Calculated properties

the reaction HCOOH* → HCOO* + H* on Ir(111) precovered with 2.5 Me-amd per nm², 1.61 nm² cell, Me-amd: N,N'-dimethylacetamidinate
functional: harmonic transition-state theory on r²SCAN+rVV10//rev-vdW-DF2
remark: the same calculation in rev-vdW-DF2 missed its lab check on clean surfaces' barriers; the barrier may be too high, as the path starts above the reactants' lowest state; any barrier to entering the layer is left out
log10 of the probability of reaction per impinging gas molecule at 300 °C, provided the layer does not block it: 0.0

reaction MoO2(acac)2* → MoO(acac)2* + O* on Mo(110) precovered with 1.1 acac per nm², 1.75 nm² cell, acac: acetylacetonate
functional: harmonic transition-state theory on r²SCAN+rVV10//rev-vdW-DF2
remark: the same calculation in rev-vdW-DF2 missed its lab check on clean surfaces' barriers; the saddle has no imaginary mode on a rigid slab; the search may have missed a lower arrangement of the layer; may be too fast, as any rise to the separated fragments isn't counted
log10 of the probability of reaction per impinging gas molecule at 300 °C, provided the layer does not block it: 0.0

dissociation of adsorbed CH<sub>3</sub>CH<sub>2</sub>OH into CH<sub>3</sub>CH<sub>2</sub>O* and H* on Rh(111) bearing 1.3 hexafluoroacetylacetonate per nm², 1.57 nm² cell, hfac: hexafluoroacetylacetonate
functional: harmonic transition-state theory on rev-vdW-DF2
remark: this method missed its lab check on clean surfaces' barriers; any barrier to entering the layer is left out
log10 of the probability of reaction per impinging gas molecule at 300 °C, provided the layer does not block it: -1.9

elementary step CH<sub>3</sub>CH<sub>2</sub>OH* ⟶ CH<sub>3</sub>CHOH* + H* on a Ru(0001) surface precovered with 1,5-cyclooctadiene at 1.3 nm⁻², 1.59 nm² cell, cod: 1,5-cyclooctadiene
functional: harmonic transition-state theory on optB88-vdW//rev-vdW-DF2
remark: the same calculation in rev-vdW-DF2 missed its lab check on clean surfaces' barriers; any barrier to entering the layer is left out
log10 of the probability of reaction per impinging gas molecule at 300 °C, provided the layer does not block it: -5.0

reaction Co(CH<sub>2</sub>CHCH<sub>2</sub>)(CO)<sub>3</sub>* → Co(CH<sub>2</sub>CHCH)(CO)<sub>3</sub>* + H* on Si-terminated CoSi<sub>2</sub>(111) precovered with 2.7 N(CH<sub>3</sub>)<sub>2</sub> per nm², 1.49 nm² cell
functional: harmonic transition-state theory on RPBE//rev-vdW-DF2
remark: any barrier to entering the layer is left out; may be too fast, as any rise to the separated fragments isn't counted
log10 of the probability of reaction per impinging gas molecule at 300 °C, provided the layer does not block it: -18.9

the reaction NbF5* → NbF4* + F* on Si-terminated NbSi2(10-12) precovered with 9.8 H per nm², 1.53 nm² cell
functional: harmonic transition-state theory on RPBE//rev-vdW-DF2
remark: the layer rearranges into a higher form than its reference, and a lower one may exist; may be too fast, as any rise to the separated fragments isn't counted
log10 of the probability of reaction per impinging gas molecule at 300 °C, provided the layer does not block it: -15.3

SiH<sub>4</sub>* → SiH<sub>3</sub>* + H* on Br-precovered, Si-terminated tetragonal MoSi<sub>2</sub>(112) (6.5 Br/nm²), 1.24 nm² cell
functional: harmonic transition-state theory on r²SCAN+rVV10//rev-vdW-DF2
remark: the same calculation in rev-vdW-DF2 missed its lab check on clean surfaces' barriers; the layer has a lower arrangement that the search missed; the surface itself rearranges; the layer rearranges into a higher form than its reference, and a lower one may exist
log10 of the probability of reaction per impinging gas molecule at 300 °C, provided the layer does not block it: -5.6

the reaction PtF6* → PtF5* + F* on Si-terminated PtSi(011) (axes b < a < c) precovered with 3.8 CH3 per nm², 1.58 nm² cell
functional: harmonic transition-state theory on r²SCAN+rVV10//rev-vdW-DF2
remark: the same calculation in rev-vdW-DF2 missed its lab check on clean surfaces' barriers; any barrier to entering the layer is left out; no saddle, as the path falls straight to the products; may be too fast, as any rise to the separated fragments isn't counted; further bonds break past the saddle
log10 of the probability of reaction per impinging gas molecule at 300 °C, provided the layer does not block it: 0.0